MgInSc2Ni (space group Cmcm) by MACE-MPA-0 (machine-learned potential) → Hill-averaged shear modulus G_H 29.96 GPa, Young's modulus (Voigt–Reuss–Hill average) 77.23 GPa, largest normal-mode wavenumber at the simulation cell's Brillouin-zone center 232.0 cm-1, Hill-averaged Poisson ratio 0.289, longitudinal acoustic velocity (polycrystalline average) 4.603 km/s, shear sound speed (polycrystalline) 2.508 km/s
marshite (copper(I) iodide), at 2 GPa by PET-OMAD-S (machine-learned potential) → longitudinal acoustic velocity (polycrystalline average) 3.529 km/s, shear sound speed (polycrystalline) 1.517 km/s, Debye temperature (elastic) 173.5 K; vs expt.: CuI (zincblende, F-43m) at ambient pressure: longitudinal speed of sound 2.797 km/s (single crystal, 300 K, Hill average of single-crystal constants, ultrasonic pulse), Debye temperature 181 K
rhombohedral Mg3 S3 Se2 Zn2 (space group R3m, rhombohedral), at 1 GPa by PBEsol → total (electronic + ionic) dielectric constant 7.9
tetragonal N1 Ti1 V2 (space group P4/nmm, tetragonal) by SCAN → average volume per atom 11.6 Å3/atom